Calculated properties

In-Zn-O in the amorphous phase (In:Zn at. ratio 1:1), O atom (of those within 4 Å) whose 1s level changes most at an O vacancy holding two H (charge 0) by r2SCAN (remark: such values missed their lab check; a learned potential made the glass; some sites include a lasting rearrangement of the glass) -> size of the quadrupole coupling C_Q of ¹⁷O (mean over 4 sites) 2.51 MHz, size of the quadrupole coupling C_Q of ¹⁷O (lowest of 4 sites) 1.86 MHz, size of the quadrupole coupling C_Q of ¹⁷O (highest of 4 sites) 3.84 MHz, scatter (1σ) of the size of the quadrupole coupling C_Q of ¹⁷O (over 4 sites) 0.91 MHz
am-Ga2O3, O atom (of those within 4 Å) whose 1s level changes most at interstitial H (charge -1) by HSE06 on r2SCAN geometries (remark: such values missed their lab check; a learned potential made the glass; some sites aren't minima in HSE06; some sites include a lasting rearrangement of the glass; most sites probably have a lower form) -> size of the quadrupole coupling C_Q of ¹⁷O (mean over 16 sites) 4.64 MHz, size of the quadrupole coupling C_Q of ¹⁷O (lowest of 16 sites) 2.45 MHz, size of the quadrupole coupling C_Q of ¹⁷O (highest of 16 sites) 6.45 MHz, scatter (1σ) of the size of the quadrupole coupling C_Q of ¹⁷O (over 16 sites) 1.10 MHz
In-Zn-O in the amorphous phase (In:Zn at. ratio 5:1), O atom (of those within 4 Å) whose 1s level changes most at interstitial H (charge -1) by r2SCAN (remark: such values missed their lab check; a learned potential made the glass; some sites include a lasting rearrangement of the glass; most sites probably have a lower form) -> size of the quadrupole coupling C_Q of ¹⁷O (mean over 8 sites) 3.17 MHz, size of the quadrupole coupling C_Q of ¹⁷O (lowest of 8 sites) 1.74 MHz, size of the quadrupole coupling C_Q of ¹⁷O (highest of 8 sites) 5.65 MHz, scatter (1σ) of the size of the quadrupole coupling C_Q of ¹⁷O (over 8 sites) 1.43 MHz, size of the quadrupole coupling C_Q of ¹⁷O (mean over the 3 sites where it's bonded to 3 In) 4.42 MHz, size of the quadrupole coupling C_Q of ¹⁷O (mean over the 3 sites where it's bonded to 3 In and 1 Zn) 2.64 MHz
amorphous Ga-Zn oxide (Ga:Zn = 1:2), hydroxyl's O at interstitial H (charge -1; with two electrons trapped on metals) by r2SCAN (remark: such values missed their lab check; a learned potential made the glass; some sites may ionize in a larger cell; some sites include a lasting rearrangement of the glass; most sites are probably less stable than at charge +1) -> size of the quadrupole coupling C_Q of ¹⁷O (mean over 8 sites) 5.66 MHz, size of the quadrupole coupling C_Q of ¹⁷O (lowest of 8 sites) 2.96 MHz, size of the quadrupole coupling C_Q of ¹⁷O (highest of 8 sites) 6.61 MHz, scatter (1σ) of the size of the quadrupole coupling C_Q of ¹⁷O (over 8 sites) 1.18 MHz
Ga-Zn-O in the amorphous phase (Ga:Zn at. ratio 5:1), O atom (of those within 4 Å) whose 1s level changes most at interstitial H (charge -1) by LAK on r2SCAN geometries (remark: such values missed their lab check; a learned potential made the glass; some sites include a lasting rearrangement of the glass; most sites probably have a lower form) -> size of the quadrupole coupling C_Q of ¹⁷O (mean over 8 sites) 4.74 MHz, size of the quadrupole coupling C_Q of ¹⁷O (lowest of 8 sites) 2.70 MHz, size of the quadrupole coupling C_Q of ¹⁷O (highest of 8 sites) 5.64 MHz, scatter (1σ) of the size of the quadrupole coupling C_Q of ¹⁷O (over 8 sites) 0.92 MHz, size of the quadrupole coupling C_Q of ¹⁷O (mean over the 3 sites where it's bonded to 2 Ga and 1 Zn) 4.28 MHz, size of the quadrupole coupling C_Q of ¹⁷O (mean over the 5 sites where it's bonded to 3 Ga) 5.01 MHz
amorphous In-Ga-Zn oxide (In:Ga:Zn = 2:3:1), O atom (of those within 4 Å) whose 1s level changes most at an O vacancy (charge +2) by LAK on r2SCAN geometries (remark: such values missed their lab check; a learned potential made the glass; some sites include a lasting rearrangement of the glass) -> size of the quadrupole coupling C_Q of ¹⁷O (mean over 7 sites) 4.06 MHz, size of the quadrupole coupling C_Q of ¹⁷O (lowest of 7 sites) 2.85 MHz, size of the quadrupole coupling C_Q of ¹⁷O (highest of 7 sites) 5.19 MHz, scatter (1σ) of the size of the quadrupole coupling C_Q of ¹⁷O (over 7 sites) 0.92 MHz
a-In–Ga–Zn–O with cation ratio In:Ga:Zn = 5:1:6, O atom (of those within 4 Å) whose 1s level changes most at an O vacancy (charge +2) by HSE06 on r2SCAN geometries (remark: such values missed their lab check; a learned potential made the glass; some sites aren't minima in HSE06; some sites include a lasting rearrangement of the glass) -> size of the quadrupole coupling C_Q of ¹⁷O (mean over 16 sites) 3.73 MHz, size of the quadrupole coupling C_Q of ¹⁷O (lowest of 16 sites) 1.14 MHz, size of the quadrupole coupling C_Q of ¹⁷O (highest of 16 sites) 5.99 MHz, scatter (1σ) of the size of the quadrupole coupling C_Q of ¹⁷O (over 16 sites) 1.47 MHz
In-Ga-O in the amorphous phase (In:Ga at. ratio 1:2), hydroxyl's O at interstitial H (charge +1) by r2SCAN (remark: such values missed their lab check; a learned potential made the glass; some sites include a lasting rearrangement of the glass) -> size of the quadrupole coupling C_Q of ¹⁷O (mean over 8 sites) 5.47 MHz, size of the quadrupole coupling C_Q of ¹⁷O (lowest of 8 sites) 4.17 MHz, size of the quadrupole coupling C_Q of ¹⁷O (highest of 8 sites) 6.59 MHz, scatter (1σ) of the size of the quadrupole coupling C_Q of ¹⁷O (over 8 sites) 0.91 MHz
amorphous InGaZnO4 of low density (4.75 g/cm³), O atom (of those within 4 Å) whose 1s level changes most at an O vacancy holding two H (charge 0) by HSE06 on r2SCAN geometries (remark: such values missed their lab check; a learned potential made the glass) -> size of the quadrupole coupling C_Q of ¹⁷O (mean over 8 sites) 4.24 MHz, size of the quadrupole coupling C_Q of ¹⁷O (lowest of 8 sites) 2.41 MHz, size of the quadrupole coupling C_Q of ¹⁷O (highest of 8 sites) 5.48 MHz, scatter (1σ) of the size of the quadrupole coupling C_Q of ¹⁷O (over 8 sites) 1.22 MHz
In-Ga-O in the amorphous phase (In:Ga at. ratio 2:1), hydroxyl's O at interstitial H (charge -1; with two electrons trapped on metals) by r2SCAN (remark: such values missed their lab check; a learned potential made the glass; some sites may ionize in a larger cell; some sites aren't minima in HSE06; some sites include a lasting rearrangement of the glass; most sites are probably less stable than at charge +1) -> size of the quadrupole coupling C_Q of ¹⁷O (mean over 8 sites) 4.93 MHz, size of the quadrupole coupling C_Q of ¹⁷O (lowest of 8 sites) 3.68 MHz, size of the quadrupole coupling C_Q of ¹⁷O (highest of 8 sites) 6.82 MHz, scatter (1σ) of the size of the quadrupole coupling C_Q of ¹⁷O (over 8 sites) 1.23 MHz
a-In–Ga–Zn–O with cation ratio In:Ga:Zn = 2:1:3, O atom (of those within 4 Å) whose 1s level changes most at an O vacancy (charge +2) by r2SCAN (remark: such values missed their lab check; a learned potential made the glass; some sites include a lasting rearrangement of the glass) -> size of the quadrupole coupling C_Q of ¹⁷O (mean over 8 sites) 2.29 MHz, size of the quadrupole coupling C_Q of ¹⁷O (lowest of 8 sites) 1.38 MHz, size of the quadrupole coupling C_Q of ¹⁷O (highest of 8 sites) 4.36 MHz, scatter (1σ) of the size of the quadrupole coupling C_Q of ¹⁷O (over 8 sites) 1.05 MHz
a-In–Ga–Zn–O with cation ratio In:Ga:Zn = 4:2:3, O atom (of those within 4 Å) whose 1s level changes most at an O vacancy holding one H (charge +1) by LAK on r2SCAN geometries (remark: such values missed their lab check; a learned potential made the glass; some sites include a lasting rearrangement of the glass) -> size of the quadrupole coupling C_Q of ¹⁷O (mean over 18 sites) 3.22 MHz, size of the quadrupole coupling C_Q of ¹⁷O (lowest of 18 sites) 1.62 MHz, size of the quadrupole coupling C_Q of ¹⁷O (highest of 18 sites) 5.92 MHz, scatter (1σ) of the size of the quadrupole coupling C_Q of ¹⁷O (over 18 sites) 1.39 MHz